{"formula": "Ti₂V₄CoAl₃", "sg": "R3̄m", "xc": "GGA-PBEsol", "magnetic moment per atom [μB per atom]": 0.00}
{"formula": "Bi", "sg": "R3̄c", "xc": "GGA-PBEsol", "magnetic moment per atom [μB per atom]": 0.00}
{"formula": "RuIrO₅", "sg": "Cmcm", "xc": "r2SCAN+rVV10", "magnetic moment per atom [μB per atom]": 0.00}
{"formula": "Y₃CuO₅", "sg": "P1", "xc": "r2SCAN meta-GGA", "magnetic moment per atom [μB per atom]": 0.00}
{"formula": "InGe₃N₃", "sg": "Pm", "xc": "r2SCAN meta-GGA", "magnetic moment per atom [μB per atom]": 0.00}
{"formula": "RbInGeCl₆", "sg": "F4̄3m", "xc": "r2SCAN meta-GGA", "magnetic moment per atom [μB per atom]": 0.00}
{"formula": "TaFeAl₂", "sg": "P1", "xc": "r2SCAN meta-GGA", "magnetic moment per atom [μB per atom]": 0.23}
{"formula": "FeNbTe₂", "sg": "P3m1", "xc": "r2SCAN meta-GGA", "magnetic moment per atom [μB per atom]": 0.00}
{"formula": "Ti₂Te₃", "sg": "C2/m", "xc": "r2SCAN+rVV10", "magnetic moment per atom [μB per atom]": 0.39}
{"formula": "Y2CoMn3O8", "sg": "Pm", "xc": "r2SCAN meta-GGA", "magnetic moment per atom [μB per atom]": 0.00}
{"formula": "Ta₃SiBi₂", "sg": "P4/nmm", "xc": "r2SCAN+rVV10", "magnetic moment per atom [μB per atom]": 0.00}
{"formula": "Bi3NbO5", "sg": "Pca21", "xc": "r2SCAN+rVV10", "magnetic moment per atom [μB per atom]": 0.00}
{"formula": "In₂GeO₂", "sg": "Immm", "xc": "r2SCAN meta-GGA", "magnetic moment per atom [μB per atom]": 0.00}
{"formula": "Cu₄CrSe₅", "sg": "P4/mmm", "xc": "r2SCAN+rVV10", "magnetic moment per atom [μB per atom]": 0.00}
{"formula": "MgAl2O4", "sg": "C2221", "xc": "r2SCAN meta-GGA", "magnetic moment per atom [μB per atom]": 0.00}
{"formula": "PbBeF₆", "sg": "P2₁/m", "xc": "r2SCAN meta-GGA", "magnetic moment per atom [μB per atom]": 0.00}